We ran r²SCAN + T-matrix and Boltzmann transport on a substitutional silver impurity at the carbon site in 3C-carborundum (charge state +3, free-carrier scattering neglected, defect concentration 1 × 10²⁰ cm⁻³) (remark: this method missed its lab check on dopants that give free carriers; the defect's scattering is probably a little low) and found that its κ_lat at 300 K with the defect modeled as a pure force-constant perturbation is 247 W/m·K.